When Ca2SnRuO6 (space group P21/c) is calculated with r²SCAN, the mean atomic volume is 11.9 Å^3/atom.